Computed values

anti-K2NiF4-type K4OBr2 (under uniaxial strain of +2% in the [110] direction) was studied in GGA-PBEsol (remark: doubtful), where its hole effective mass mh* harmonically averaged over directions equals 1.453 m₀.
Within LDA, ordered KInAs0.75P0.25 [P1, #1] (remark: doubtful: the gap is so narrow that the bands may be inverted) is found to have a hole effective mass mh* harmonically averaged over directions of 0.747 m₀.
BaLaNO [R3m, #160] (-0.8% isotropic strain within the (0001) plane) was studied in GGA-PBEsol, where its hole effective mass mh* harmonically averaged over directions equals 1.052 m₀, its total energy per atom referenced to zero strain equals 1.551 meV per atom and its mean in-plane stress (negative in compression) equals -1.491 GPa.
Within GGA-PBEsol, dicalcium aluminate [Ima2, #46] (remark: doubtful) is found to have a hole effective mass mh* harmonically averaged over directions of 1.281 m₀.
AgNCO [R3m, #160] was studied in GGA-PBEsol, where its hole effective mass mh* harmonically averaged over directions equals 1.246 m₀.
octafluoronaphthalene (C10F8) (under uniaxial strain of +1.6% in the [010] direction) was studied in rVV10 (remark: doubtful), where its hole effective mass mh* harmonically averaged over directions equals 8.067 m₀.
Within WC, MgSnCl6 [P312, #149] is found to have a hole effective mass mh* harmonically averaged over directions of 0.997 m₀.
Within LAK, AgAlSiTe4 [I-4, #82] is found to have a hole effective mass mh* harmonically averaged over directions of 0.973 m₀.
Ba2BiTaO6 [R-3] (at 6 GPa) was studied in rSCAN (remark: doubtful), where its hole effective mass mh* harmonically averaged over directions equals 0.395 m₀.
SrGe3Te4 [Pm, #6] was studied in GGA-PBEsol (remark: doubtful), where its hole effective mass mh* harmonically averaged over directions equals 0.096 m₀.
Within HLE16, In2Se5 [Cc, #9] (under uniaxial strain of -2% in the [100] direction) is found to have a hole effective mass mh* harmonically averaged over directions of 1.998 m₀.
Within LDA+U, C5FeS5 [C2/c, #15] is found to have a hole effective mass mh* harmonically averaged over directions of 1.392 m₀.